r²SCAN gives N substituting for O (next to 2 Ge and 1 Pd) in a sheet of Pd2GeO6 (1 in 30) a net spin magnetic moment per cell of 1 μ_B and a max. atomic spin moment m$_s$ of 0.664 μ_B.
PBEsol gives a neutral Hg-on-Cs antisite defect in HgPdCs$_2$Br$_6$ in I4/mmm, no. 139 (40-atom simulation cell) a net spin magnetic moment per cell of 1 μ_B and a max. atomic spin moment m$_s$ of 0.426 μ_B.
r²SCAN gives a Mo atom occupying a Mn lattice site in Pt$_2$MnSc in P4/mmm, no. 123 (1 out of 8) (remark: doubtful) a net spin magnetic moment per cell of 32.28 μ_B.
r2SCAN+D4 predicts that a neutral As vacancy (next to 1 B and 3 Ga) in GaBAs2 in P3m1 (36-atom cell) (remark: doubtful: the moment doesn't fit the electron count, so bands are partly filled on this k-mesh) has a net spin magnetic moment per cell of 0.750 μ_B and a max. atomic spin moment m$_s$ of 0.317 μ_B.
r²SCAN gives a Se atom occupying an As lattice site in a sheet of AsP$_3$ (1 out of 12) a net spin magnetic moment per cell of 1 μ_B and a max. atomic spin moment m$_s$ of 0.369 μ_B.
HSE06+D3(BJ) predicts that a neutral sulfur-on-tellurium antisite defect (next to 3 W) in trigonal WVS₃Te in P3m1 (36-site supercell) has a net spin magnetic moment per cell of 6.401 μ_B and a max. atomic spin moment m$_s$ of 1.277 μ_B.
LDA gives a neutral H interstitial defect in ZnMg$_2$O$_3$ in P$\bar{3}$m1, no. 164 (24-atom simulation cell) (remark: doubtful) a net spin magnetic moment per cell of 0.125 μ_B and a max. atomic spin moment m$_s$ of 0.017 μ_B.
PBEsol gives a Cd atom occupying a Mn lattice site (site 1 of 2) in TiMn$_2$CoO$_6$ in R3, no. 146 (1 out of 8) (remark: doubtful: the moment doesn't fit the electron count, so bands are partly filled on this k-mesh) a net spin magnetic moment per cell of 18.84 μ_B and a max. atomic spin moment m$_s$ of 3.781 μ_B.
r2SCAN+rVV10 predicts that a neutral N-site vacancy (site 1 of 5) in Al$_3$In$_3$N$_5$P in Cm, no. 8 (36-atom simulation cell) (remark: doubtful: the moment doesn't fit the electron count, so bands are partly filled on this k-mesh) has a net spin magnetic moment per cell of 0.563 μ_B and a max. atomic spin moment m$_s$ of 0.049 μ_B.
PBEsol predicts that Sb substituting for Se in K2PbSSe in P-1 (1 in 6) (remark: doubtful: it relaxed to a cell whose proportions differ from the given one's by over 8%) has a net spin magnetic moment per cell of 1 μ_B and a max. atomic spin moment m$_s$ of 0.273 μ_B.
r²SCAN predicts that a neutral Fe vacancy in SrLaFeSnO6 in Pc (40-atom cell) (remark: not the ground state; doubtful: two programs disagree under PBEsol) has a net spin magnetic moment per cell of 12 μ_B.
r2SCAN+rVV10 gives an Au atom occupying a Ni lattice site in Ni$_2$SiO$_4$ in Fd$\bar{3}$m, no. 227 (1 out of 16) a net spin magnetic moment per cell of 31 μ_B and a max. atomic spin moment m$_s$ of 1.685 μ_B.